DFT results

Crystal	System	Method	Remark	Log10 of the reaction probability per collision from the gas (300 °C, if the layer doesn't block it)
the reaction Ru(cymene)(chd)* → Ru(cyclo[CH2CHCHCHCHCH])(cymene)* + H* on Ru(0001) precovered with 5.0 O per nm²	1.59 nm² cell, chd: 1,3-cyclohexadiene, cymene: p-cymene	harmonic transition-state theory on r2SCAN+rVV10//rev-vdW-DF2	the same calculation in rev-vdW-DF2 missed its lab check on clean surfaces' barriers; any barrier to entering the layer is left out; may be too fast, as any rise to the separated fragments isn't counted	0.0